DFT results

Formula	Symmetry	System	Method	Remark	Result
cubic Si	Fd-3m	substitutional C on the Si site at the interstitial-type Frank partial dislocation, Burgers vector 1/3⟨111⟩, line along ⟨110⟩, fault plane (111), core structure: 5/7 ring, with every atom fourfold, one defect per 15.4 Å of line	r²SCAN	this method missed its lab check	binding energy to the dislocation (positive if they attract, charge 0) 1.65 eV
hexagonal SiC	P6₃mc	Ni_i at the 30° C-core Shockley partial in the basal plane, 4H polytype, Burgers vector 1/3⟨1-100⟩, line along ⟨11-20⟩, glide plane (0001), core structure: glide set, with its core atoms paired along the line, one defect per 12.3 Å of line	r²SCAN	this method missed its lab check in Si; the core shifts or is rebuilt, so it depends on the defects' spacing	binding energy to the dislocation (positive if they attract, Fermi level 0.44 eV above the valence band) 1.90 eV; binding energy to the dislocation (positive if they attract, Fermi level 1.85 eV above the valence band) 1.96 eV